DFT results

Compound  System  Theory  Remark  Activation energy for permeation, from the gas phase to the top of the easiest path through the glass [eV]  Percolation barrier for diffusion through the glass, measured from the deepest site [eV]
amorphous La2Si2O7  one Ar atom, at one cell's bottleneck, in a ring of 2 La, 2 Si and 4 O atoms, centred 1.89 Å from the nearest atom of the undisturbed glass, closest contact Ar to O 2.49 Å  PBE0-D3(BJ) on r²SCAN+rVV10 geometries  not checked against measurements; a learned potential made the glass; bonds of the glass change  2.86  2.32
Nb2O5 in non-crystalline form  one N2 molecule, at one cell's bottleneck, in a ring of 7 Nb and 7 O atoms, centred 1.93 Å from the nearest atom of the undisturbed glass, closest contact N to O 2.31 Å  rev-vdW-DF2 on r²SCAN+rVV10 geometries  not checked against measurements; a learned potential made the glass; bonds of the glass change  2.03  2.18
amorphous GeO2  one Ar atom, at one cell's bottleneck, in a ring of 7 Ge and 7 O atoms, centred 1.51 Å from the nearest atom of the undisturbed glass, closest contact Ar to O 2.69 Å  rev-vdW-DF2 on r²SCAN+rVV10 geometries  not checked against measurements; a learned potential made the glass  1.69  1.94
GeSe in non-crystalline form  one H2 molecule, at one cell's bottleneck, in a ring of 9 Ge and 4 Se atoms, centred 1.87 Å from the nearest atom of the undisturbed glass, closest contact H to Se 2.27 Å  rev-vdW-DF2 on r²SCAN+rVV10 geometries  not checked against measurements; a learned potential made the glass  0.69  0.50